Calculations on n-type carriers in CdGaSbS (space group R3m, rhombohedral) with HSE06 + spin-orbit coupling yield a Seebeck coefficient at 300 K (doping 1e+18 per cm³) of -239 μV/K, a Seebeck coefficient at 300 K (doping 1e+19 per cm³) of -89 μV/K and a Seebeck coefficient at 300 K (doping 1e+20 per cm³) of -27 μV/K. Calculations on free holes in neodymium oxyselenide (Nd2O2Se) (space group P-3m1, trigonal) with HSE06 yield a Seebeck coefficient at 300 K (doping 1e+18 per cm³) of 574 μV/K, a Seebeck coefficient at 300 K (doping 1e+19 per cm³) of 376 μV/K, a Seebeck coefficient at 300 K (doping 1e+20 per cm³) of 188 μV/K and a Seebeck coefficient at 300 K (doping 1e+21 per cm³) of 49 μV/K. Calculations on free holes in CoSbP (space group P2_1/c, monoclinic) with HSE06 + spin-orbit coupling yield a Seebeck coefficient at 300 K (doping 1e+18 per cm³) of 442 μV/K, a Seebeck coefficient at 300 K (doping 1e+19 per cm³) of 253 μV/K, a Seebeck coefficient at 300 K (doping 1e+20 per cm³) of 87 μV/K and a Seebeck coefficient at 300 K (doping 1e+21 per cm³) of 36 μV/K. Calculations on n-type carriers in calcium scandium niobium oxide Ca2ScNbO6 (space group P2_1/c, monoclinic) with HSE06 + spin-orbit coupling yield a Seebeck coefficient at 300 K (doping 1e+18 per cm³) of -511 μV/K, a Seebeck coefficient at 300 K (doping 1e+19 per cm³) of -319 μV/K, a Seebeck coefficient at 300 K (doping 1e+20 per cm³) of -176 μV/K and a Seebeck coefficient at 300 K (doping 1e+21 per cm³) of -102 μV/K. With HSE06 + spin-orbit coupling, we obtain for free holes in strontium calcium antimonide SrCa8Sb6 (space group R-3, rhombohedral) a Seebeck coefficient at 300 K (doping 1e+18 per cm³) of 420 μV/K, a Seebeck coefficient at 300 K (doping 1e+19 per cm³) of 229 μV/K, a Seebeck coefficient at 300 K (doping 1e+20 per cm³) of 79 μV/K and a Seebeck coefficient at 300 K (doping 1e+21 per cm³) of 21 μV/K. Calculations on free holes in AuNb(PO4)2 (space group C2/m, monoclinic) with HSE06 + spin-orbit coupling (remark: The holes are so heavy that they may hop rather than move in bands, which the calculation assumes) yield a Seebeck coefficient at 300 K (doping 1e+18 per cm³) of 748 μV/K, a Seebeck coefficient at 300 K (doping 1e+19 per cm³) of 550 μV/K, a Seebeck coefficient at 300 K (doping 1e+20 per cm³) of 352 μV/K and a Seebeck coefficient at 300 K (doping 1e+21 per cm³) of 156 μV/K. With HSE06 + spin-orbit coupling, we obtain for n-type carriers in magnesium fluoride (MgF2) (space group Pa-3, cubic) a Seebeck coefficient at 300 K (doping 1e+18 per cm³) of -406 μV/K, a Seebeck coefficient at 300 K (doping 1e+19 per cm³) of -215 μV/K and a Seebeck coefficient at 300 K (doping 1e+20 per cm³) of -69 μV/K. Calculations on free holes in rubidium protactinium fluoride Rb2PaF7 (space group C2/c, monoclinic) with HSE06 + spin-orbit coupling (remark: The holes are so heavy that they may hop rather than move in bands, which the calculation assumes) yield a Seebeck coefficient at 300 K (doping 1e+18 per cm³) of 738 μV/K, a Seebeck coefficient at 300 K (doping 1e+19 per cm³) of 540 μV/K, a Seebeck coefficient at 300 K (doping 1e+20 per cm³) of 341 μV/K and a Seebeck coefficient at 300 K (doping 1e+21 per cm³) of 143 μV/K. Calculations on free holes in strontium scandate (SrSc2O4) (space group Cmcm, orthorhombic) with r2SCAN + spin-orbit coupling yield a Seebeck coefficient at 300 K (doping 1e+18 per cm³) of 713 μV/K, a Seebeck coefficient at 300 K (doping 1e+19 per cm³) of 515 μV/K, a Seebeck coefficient at 300 K (doping 1e+20 per cm³) of 322 μV/K and a Seebeck coefficient at 300 K (doping 1e+21 per cm³) of 154 μV/K. Calculations on n-type carriers in calcium pyrovanadate (Ca2V2O7) (space group P-1, triclinic) with r2SCAN + spin-orbit coupling (remark: The electrons are so heavy that they may hop rather than move in bands, which the calculation assumes) yield a Seebeck coefficient at 300 K (doping 1e+18 per cm³) of -783 μV/K, a Seebeck coefficient at 300 K (doping 1e+19 per cm³) of -585 μV/K, a Seebeck coefficient at 300 K (doping 1e+20 per cm³) of -386 μV/K and a Seebeck coefficient at 300 K (doping 1e+21 per cm³) of -185 μV/K. With HSE06 + spin-orbit coupling, we obtain for free holes in calcium zinc oxide CaZnO2 (space group P3_121, trigonal) (remark: The holes are so heavy that they may hop rather than move in bands, which the calculation assumes) a Seebeck coefficient at 300 K (doping 1e+18 per cm³) of 796 μV/K, a Seebeck coefficient at 300 K (doping 1e+19 per cm³) of 598 μV/K, a Seebeck coefficient at 300 K (doping 1e+20 per cm³) of 401 μV/K and a Seebeck coefficient at 300 K (doping 1e+21 per cm³) of 212 μV/K. With HSE06 + spin-orbit coupling, we obtain for free holes in potassium copper arsenide K2CuAs (space group Cmcm, orthorhombic) a Seebeck coefficient at 300 K (doping 1e+18 per cm³) of 592 μV/K, a Seebeck coefficient at 300 K (doping 1e+19 per cm³) of 395 μV/K, a Seebeck coefficient at 300 K (doping 1e+20 per cm³) of 214 μV/K and a Seebeck coefficient at 300 K (doping 1e+21 per cm³) of 101 μV/K. Calculations on free holes in lanthanum magnesium copper phosphide LaMgCuP2 (space group P3m1, trigonal) with HSE06 + spin-orbit coupling yield a Seebeck coefficient at 300 K (doping 1e+18 per cm³) of 469 μV/K, a Seebeck coefficient at 300 K (doping 1e+19 per cm³) of 276 μV/K, a Seebeck coefficient at 300 K (doping 1e+20 per cm³) of 112 μV/K and a Seebeck coefficient at 300 K (doping 1e+21 per cm³) of 44 μV/K. Calculations on electrons in quartz-type BPO4 (space group P3121) with r2SCAN + spin-orbit coupling yield a Seebeck coefficient at 300 K (doping 1e+18 per cm³) of -416 μV/K, a Seebeck coefficient at 300 K (doping 1e+19 per cm³) of -224 μV/K and a Seebeck coefficient at 300 K (doping 1e+20 per cm³) of -75 μV/K. With HSE06 + spin-orbit coupling, we obtain for n-type carriers in scandium oxysulfide (Sc2O2S) (space group P-3m1, trigonal) a Seebeck coefficient at 300 K (doping 1e+18 per cm³) of -518 μV/K, a Seebeck coefficient at 300 K (doping 1e+19 per cm³) of -322 μV/K, a Seebeck coefficient at 300 K (doping 1e+20 per cm³) of -142 μV/K and a Seebeck coefficient at 300 K (doping 1e+21 per cm³) of -38 μV/K. Calculations on holes in ZrGeF6 (space group P2/c) with r2SCAN + spin-orbit coupling yield a Seebeck coefficient at 300 K (doping 1e+18 per cm³) of 643 μV/K, a Seebeck coefficient at 300 K (doping 1e+19 per cm³) of 446 μV/K, a Seebeck coefficient at 300 K (doping 1e+20 per cm³) of 259 μV/K and a Seebeck coefficient at 300 K (doping 1e+21 per cm³) of 114 μV/K.